Calculations on Ag4SrPbO4 in C2 with DFT (PBEsol) yield a mean electronic relative permittivity of 7.203 and a long-wavelength refractive index (mean over directions) of 2.684.
With r2SCAN meta-GGA, we obtain for GaSbO₄ in P2₁/c a mean electronic relative permittivity of 4.074 and a long-wavelength refractive index (mean over directions) of 2.018.
Calculations on Ba₃Sr₃AsP₂Br₃ in Cm with r2SCAN+D3(BJ)-ATM yield a mean electronic relative permittivity of 5.123 and a long-wavelength refractive index (mean over directions) of 2.263.
With r2SCAN+D3(BJ)-ATM, we obtain for KMgCuS₂ in P2/c a mean electronic relative permittivity of 4.009 and a long-wavelength refractive index (mean over directions) of 2.002.
Calculations on Ag2HfWO6 in R-3 with DFT (PBEsol) yield a mean electronic relative permittivity of 7.326, a long-wavelength refractive index (mean over directions) of 2.707 and a birefringence (extraordinary less ordinary index) of -0.005.
Calculations on Li₂Tl₂STe₃ in C2 with DFT (PBEsol) (remark: doubtful) yield a mean electronic relative permittivity of 10.25 and a long-wavelength refractive index (mean over directions) of 3.202.
Calculations on MgLa₂SiO₆ in I4/m (ε_biax = -2.4% in the (001) plane) with r2SCAN+D3(BJ)-ATM yield a mean electronic relative permittivity of 4.381, a long-wavelength refractive index (mean over directions) of 2.093 and a birefringence (extraordinary less ordinary index) of 0.047.
Calculations on Be₃HgTe₄ in P4̄3m with DFT (PBEsol) (remark: doubtful) yield a mean electronic relative permittivity of 9.334 and a long-wavelength refractive index (mean over directions) of 3.055.